DFT results

| crystal | symmetry | system | functional | remark | result |
|---|---|---|---|---|---|
| Nb | Im-3m | Mn on Nb's site | PBEsol + defect scattering theory | it's magnetic in only some functionals | residual resistivity in the dilute limit 1.21 μΩ cm per at.% |
| Cu(111) slab, initially bare, with H surface coverage of 27.3 atoms per square nanometre | - | 0.66 nm² surface cell | r²SCAN+rVV10 | a rebuilt layer, which a real surface needn't reach; from a provisional projection | mean ICOHP of the intact back bonds to Cu before the modification (surface Cu bonded to 4 H of the added atoms) -0.87 eV; mean ICOHP of the intact back bonds to Cu after the modification (surface Cu bonded to 4 H of the added atoms) -0.54 eV |
| O in place of one Rh atom 0.5 Å below the Si-terminated MnP-type RhSi(011) surface | - | axes b < a < c, O relaxes off the site | BEEF-vdW on rescaled rev-vdW-DF2 geometries | the same calculation in rev-vdW-DF2 missed its lab check on pure metals | substitution energy (O taken from gaseous H2O minus H2, Rh returned to solid Rh) 1.46 eV; segregation energy (from the like site 3.3 Å deep, negative if this site is favored) -1.19 eV |
| aminated monoclinic HfO2(001), with 3.8 bridging NH2 and 3.8 bridging OH per nm² | - | surface O atom (bonded to 2 Hf; accepting an H bond from O; 0.4 Å below the surface's top heavy atom; one of 4 alike) | r²SCAN ΔSCF on r²SCAN+rVV10 geometries | its lab check passed, but had no case like this; the surface is metastable, as it has a lower form | core-level O 1s binding energy (from the vacuum level, calibrated to one measured line) 534.07 eV; core-level O 1s binding-energy shift (relative to the substrate's own line) -0.64 eV; initial-state part of the O 1s shift (relative to the substrate's own line) -0.74 eV; final-state (screening) part of the O 1s shift (relative to the substrate's own line) 0.10 eV |
| alpha-quartz SiO2 | P3221 | F on O's site next to a vacancy of Si, charge -1, C1 symmetry, atom: the defect's F, with 1 Si as neighbours | DFT (r2SCAN) | - | single-atom (Einstein) wavenumber (stiffest axis, with all other atoms held) 747 cm-1; single-atom (Einstein) wavenumber (middle axis, with all other atoms held) 220 cm-1; single-atom (Einstein) wavenumber (softest axis, with all other atoms held) 215 cm-1 |
| Al/Ir-terminated IrAl(110) surface with adsorbed CpAl(N(CH<sub>3</sub>)<sub>2</sub>)2 | - | - | detailed balance with unit sticking on r²SCAN+rVV10//rev-vdW-DF2 | the same calculation in rev-vdW-DF2 missed its lab check on binding energies | log10 of the desorption rate constant in s⁻¹ (200 °C) -22.9; log10 of the desorption rate constant in s⁻¹ (300 °C) -15.2; log10 of the desorption rate constant in s⁻¹ (400 °C) -9.8 |
| Mo(NMe2)4 adsorbed on TiN(111), with a full layer of O in the places of the next N | - | not dissociated, surface concentration 1.08E14 cm-2 | r²SCAN+rVV10 | an idealized termination; a bond of the surface opens | deformation energy of the surface 1.51 eV; deformation energy of the adsorbate 0.99 eV; interaction energy of the deformed adsorbate and surface -4.10 eV; nonlocal dispersion term of the adsorption energy -0.80 eV |
| CuAu-I Ga<sub>0.5</sub>Al<sub>0.5</sub>As | - | Sn substituting for Ga, chemically ordered alloy | DFT (r2SCAN) | - | unpaired electrons (charge +1) 0.0; unpaired electrons (charge 0) 1 |
| fluorinated anatase TiO<sub>2</sub>(101), with 10.3 F per nm² | - | reaction Ti(hfac)2* + 2 F* → Ti vacancy + TiF2(hfac)2(g) at a top Ti atom (originally bonded to 4 O and 2 F), 1.16 nm² surface cell | RPBE//r²SCAN+rVV10 | not checked against measurements; a state may be metastable; crowded by its periodic images | desorption energy of the etch product -0.66 eV |
| bare amorphous InGaZnO4 | - | surface Zn atom (bonded to 3 O, and to O of the adsorbate; 1.3 Å below the adsorbate-free surface's top heavy atom) beside reacted H2O2 (split into HO2 (on Zn) and H (on O)), coverage 0.86 per nm² | r²SCAN+rVV10 | one small patch, and a learned potential made the glass; other products may be lower | shortest bond length Zn-O 1.87 Å; longest bond length Zn-O 2.04 Å; bond length Zn-O (to the adsorbate) 2.15 Å |
| wurtzite-type AlN with calcium substituted on 16.7% and silicon on 16.7% of the cation sites | - | film orientation (0001), 0% biaxial strain, Al<sub>32</sub>Ca<sub>8</sub>Si<sub>8</sub>N<sub>48</sub> simulation cell, one quasi-random structure | r²SCAN+rVV10 | - | mean Born effective charge of N (perpendicular to c) -2.61 e; mean Born effective charge of N (along c) -2.70 e |
| amorphous oxide with a metal composition of In:Ga:Zn = 2:1:1 | - | O atom (bonded to 3 In and 1 Ga; 2.75 Å from the defect) at interstitial H (charge -1; as H on metal; nearest metals Zn at 1.5 Å, Ga at 2.1 Å, In at 2.6 Å, In at 3.2 Å and Ga at 3.5 Å) | LAK on r²SCAN geometries | such values missed their lab check; a learned potential made the glass; usually not the lowest form at this charge; the sign means little, as η is near 1 | quadrupole coupling C_Q of ¹⁷O 2.39 MHz |
| co-substituted antipolar Pbca-Hf<sub>0.5</sub>Zr<sub>0.5</sub>O<sub>2</sub> with Gd at a cation fraction of 6.25% and F at an anion fraction of 3.12% | - | stress-free, Hf<sub>15</sub>Zr<sub>15</sub>Gd<sub>2</sub>O<sub>62</sub>F<sub>2</sub> SQS supercell, one configuration | r²SCAN+rVV10 | - | effective coordination number of Gd 7.0; mean bond length of Gd 2.281 Å; effective coordination number of Hf 6.8; mean bond length of Hf 2.136 Å; effective coordination number of Zr 6.8; mean bond length of Zr 2.151 Å |
| amorphous In-Ga-Zn oxide (In:Ga:Zn = 5:1:6) | - | O atom (neighbours Ga at 1.84 Å (which has 4 O), In at 2.21 Å (6 O), In at 2.36 Å (5 O)), defect-free, quenched sample 3, 1 eV broadening, energy scale calibrated to ZnO's measured peak | LAK with a full core hole on r²SCAN geometries | not checked against measurements; a learned potential made the glass | peak cross-section of the O K-edge absorption (1st of 3 peaks) 0.98 Mb; peak cross-section of the O K-edge absorption (2nd of 3 peaks) 0.73 Mb; peak cross-section of the O K-edge absorption (3rd of 3 peaks) 0.59 Mb |
| amorphous oxide with a metal composition of In:Ga:Zn = 1:1:2 | - | Zn atom (with a share of the trapped electrons; neighbours O at 1.96, 2.01 and 2.10 Å; nearest metal In at 2.75 Å; 1.94 Å from the defect) at an O vacancy holding one H (charge -1; as H on metal; the missing O was bonded to 2 In and 2 Zn; nearest metals In at 1.7 Å, Zn at 1.9 Å, Zn at 2.0 Å, Zn at 2.6 Å and Zn at 3.3 Å) | DFT (r2SCAN) | not checked against measurements; a learned potential made the glass; it may ionize in a larger cell; metals trap two of the electrons, and in HSE06 such forms are almost never as stable as charge +1; includes a lasting rearrangement of the glass; without the cell's charged background, about 0.2 eV higher per unit of positive charge; with the core hole its sign may differ | initial-state Zn 1s binding-energy shift (relative to its element's mean in the defect-free film) 0.66 eV; initial-state Zn 1s binding-energy shift (relative to the same atom without the defect) 0.50 eV |
| sinoite (Si<sub>2</sub>N<sub>2</sub>O) | - | defect pair of an O vacancy and Al substituting for Si, charge 0, spin 1/2, about C1 symmetry, nucleus: N with 3 Si at 1.71 to 1.74 Å, 1.71 Å from the atom with the most spin, the highest in isotropic coupling's size of 3 such | r²SCAN on HSE06 geometries | this charge is never the stable one; in a test radical the isotropic part was over 25% off the all-electron value | isotropic ¹⁴N hyperfine coupling a 24.8 MHz; axial ¹⁴N hyperfine coupling b (A∥ = a + 2b) 3.52 MHz |
| the aqueous equilibrium [GaF2(H2O)4]⁺ ⇌ [GaF2(OH)(H2O)3] + H⁺ | - | - | r²SCAN-D4/SMD//B3LYP-D4 with 12 explicit outer waters | the same calculation in ωB97M-V/SMD missed its lab check; the method's mean absolute error on like measurements is 2.6 log units | pKa at 25 °C 4.3 |
| CH<sub>3</sub>C(CH)O + O → CH<sub>3</sub>C(C)O + OH reaction with all species adsorbed on Rh(111) | - | - | rev-vdW-DF2 | this method missed its lab check | activation barrier from the separately adsorbed reactants 1.48 eV |
| Sb-doped monoclinic HfO<sub>2</sub> (P21/c) with Sb on 18.8% of cation sites and charge-compensating vacancies on 4.69% of O sites | - | stress-free, Hf<sub>26</sub>Sb<sub>6</sub>O<sub>61</sub> SQS supercell, one configuration | DFT-PBEsol | not checked against measurements | mean optical permittivity 5.32 |
| OsAl | Pm-3m | one Cl atom captured by the Os monovacancy, Cl coordinated by 8 Al and 5 Os, vacancy formation energy included, Cl referenced to Cl<sub>2</sub> gas and removed Os to elemental Os | r²SCAN+rVV10 on rescaled r²SCAN geometries | not checked against measurements | solution energy (without zero-point energy) 2.89 eV; solution energy (with zero-point energy from r2SCAN) 2.90 eV |
| one Ca atom on free-standing monolayer 1H-NbS2 with two S vacancies, one in each face and as close as they can be | - | - | RPBE on rev-vdW-DF2 geometries | the same calculation in r2SCAN+rVV10 missed its lab check; a lower state that displaces an atom of the sheet isn't counted | binding energy (at its deepest site, against the free atom, positive if bound) 3.98 eV; energy relative to an adatom on the pristine sheet (at its deepest site) 0.56 eV |
| β-Si3N4(0001) with 6.0 OH and 6.0 NH per nm² | - | reaction O-[C4H12NSi]* + Ru(EtCp)2 → O-Ru(EtCp)* + [C4H12NSi]EtCp (Ru(EtCp)2 = bis(ethylcyclopentadienyl)ruthenium) at a full inhibitor layer of bis(dimethylamino)dimethylsilane (bound by SiMe2(NMe2)2 + H* → SiC4H12N* + C2H7N; 2.0 per nm²), less one molecule per cell,, 1.50 nm² cell, gas at 10 Pa | transition-state theory on optB88-vdW//r²SCAN+rVV10 | not checked against measurements; from a constrained structure, not a true saddle; the final products' energy is unknown; the slab has a lower form; with estimated vibrations | log10 of the net rate per site in s⁻¹, ignoring competing reactions (150 °C) -60.3; log10 of the net rate per site in s⁻¹, ignoring competing reactions (250 °C) -47.8; log10 of the net rate per site in s⁻¹, ignoring competing reactions (350 °C) -40.3 |
| La–Al co-doped polar o-phase HfO<sub>2</sub> (Pca2_1) with La on 6.25% and Al on 6.25% of cation sites, compensated by vacancies on 3.12% of O sites | - | stress-free, Hf<sub>28</sub>La<sub>2</sub>Al<sub>2</sub>O<sub>62</sub> SQS supercell, one configuration | r²SCAN+rVV10 | not checked against measurements; the polar phase is strongly distorted | lattice constant a 5.247 Å; lattice constant b 5.039 Å; lattice constant c 5.084 Å |
| threefold-coordinated C atom (Si_3≡C•) near the interface of SiO<sub>2</sub> on polar 4H-SiC faces | - | 0.8 Å into the 4H-SiC from interface 2, the C face, (000-1), of 4H-SiC against SiO2, total charge 0, reaction: C-H → bare C + H on a nearby anion | RPBE + transition-state theory with a kT/h prefactor | one path at one site in one model; the same calculation in HSE06 missed its lab check | log10 of the zero-point-corrected forward rate per second (at 125 °C) -21.5; log10 of the zero-point-corrected forward rate per second (at 400 °C) -7.2; log10 of the zero-point-corrected reverse rate per second (at 125 °C) 7.3; log10 of the zero-point-corrected reverse rate per second (at 400 °C) 9.8 |
| gaseous MoI4 | - | name: molybdenum tetraiodide | B2GP-PLYP-D3(BJ)//ωB97X-D3(BJ) | not checked against measurements | vertical ionization energy 7.36 eV; adiabatic ionization energy 7.47 eV; adiabatic electron affinity 2.71 eV |
| amorphous Ga<sub>2</sub>O<sub>3</sub> | - | Ga atom (bonded to 4 O; 3.50 Å from the defect) at an O vacancy (charge +2; the missing O was bonded to 3 Ga; nearest metals Ga at 2.3 Å, Ga at 2.4 Å, Ga at 2.7 Å, Ga at 3.0 Å and Ga at 3.3 Å) | HSE06 on r²SCAN geometries | such values missed their lab check; a learned potential made the glass | quadrupole coupling C_Q of ⁷¹Ga 33.1 MHz |
| the gas-phase dissociative ionization e⁻ + AsH2(CF3) → AsH(CF3) + H⁺ + 2 e⁻ | - | - | r²SCAN-D4//ωB97X-D3(BJ) | not checked against measurements | thermochemical threshold energy at 0 K 16.67 eV |
| product complex of the gas-phase protolysis Rh(CH2CHCH2)3 + CH3CH(CH3)OH → Rh(CH3CH(CH3)O)(CH2CHCH2)2 + CH3CHCH2 | - | singlet spin state | ωB97X-D3(BJ) | - | H-C distance (bond that the reaction forms) 1.10 Å; H-C Mayer bond order (bond that the reaction forms) 0.94 |
| dimerized Si(100) (2×1) with a monolayer of F, one on each dimer atom | - | surface Si atom (bonded to 3 Si, and to Cl of the adsorbate; 1.5 Å below the adsorbate-free surface's top heavy atom) beside reacted ZrCl4 (split into Cl3FZr (with F from the slab, on F) and Cl (on Si)), adsorbate coverage of 0.85 per nm² | r²SCAN ΔSCF on r²SCAN+rVV10 geometries | its lab check passed, but had no case like this; other products may be lower | core-level Si 2p3/2 binding energy (from the vacuum level of the adsorbate-free surface, calibrated to one measured line) 106.37 eV; core-level Si 2p3/2 binding-energy shift (relative to the substrate's own line) 0.83 eV; initial-state part of the Si 2p3/2 shift (relative to the substrate's own line) 0.57 eV; final-state (screening) part of the Si 2p3/2 shift (relative to the substrate's own line) 0.26 eV |
| the reactant complex of the gas-phase reaction Al(CH3)3 + Si(OH)(OSiH3)3 → Al(OSi(OSiH3)3)(CH3)2 + CH4 | - | singlet; second reactant: a molecular model of a lone silanol; surface modeled: silica | r²SCAN-D4//ωB97X-D3(BJ) | not checked against measurements | enthalpy at 298 K relative to the separated reactants -75.1 kJ/mol |
| gas-phase dissociative electron attachment e⁻ + Si(iPr)F2 → Si(iPr)F⁻ + F | - | - | ωB97M-V//ωB97X-D3(BJ) | not checked against measurements | thermochemical threshold energy at 0 K 4.65 eV |
| reaction Ir(EtCp)(cod)* → Ir(cod)* + (EtCp)* on Ir(111) precovered with 0.6 (EtCp) per nm² | - | 1.61 nm² cell, cod: 1,5-cyclooctadiene | harmonic transition-state theory on rev-vdW-DF2 | this method missed its lab check on clean surfaces' barriers; a lower path, on which other bonds change too, may exist; any barrier to entering the layer is left out; the saddle is mainly another motion than the bond's breaking; may be too fast, as any rise to the separated fragments isn't counted | log10 of the reaction probability per collision from the gas (300 °C, if the layer doesn't block it) -4.0 |